DFT results

When Rh_2 on TiN(111) with the next N plane completely substituted by O (most stable structure located, not reacted with the substrate) is calculated with r2SCAN+rVV10 (remark: this method missed its lab check; rests on an intact structure that is metastable against reacting with the surface; an idealized termination), the binding energy per atom against isolated adatoms (positive if bound) is 0.19 eV, the energy to detach one atom as an isolated adatom is 0.39 eV, the energy per atom relative to the bulk metal is 3.27 eV and the binding energy per atom against free atoms (positive if bound) is 2.52 eV.